At the r²SCAN+rVV10 level, a substrate-free Hf0.5Zr0.5O2 film with a thickness of 8 cation layers, cut parallel to the (101) plane of the polar Pca21 crystal (3 HCl adsorbed for every 37 Å² of each face, alternately stacked Hf and Zr planes, polar direction parallel to c) (remark: not checked against measurements) shows an energy of the uncleaved crystal above the bulk monoclinic phase (space group P21/c) of 38.7 meV per cation.
According to one-shot HSE06 on r²SCAN+rVV10 orbitals and geometries, a c-HfO2 (111) slab in vacuum (Fm-3m, 5 cation layers) (HF coverage of 1 per 44 Å² on each side) (remark: not checked against measurements) has an energy of the uncleaved crystal above the bulk monoclinic phase (space group P21/c) of 238.1 meV per cation.
According to r²SCAN+rVV10, a free-standing (100) film of 6 cation layers cut from cubic (Fm-3m) ZrO2 (with 1 H2O taken up on each face per 26 Å² cell) (remark: not checked against measurements) has an energy of the uncleaved crystal above the bulk monoclinic phase (space group P21/c) of 138.1 meV per cation.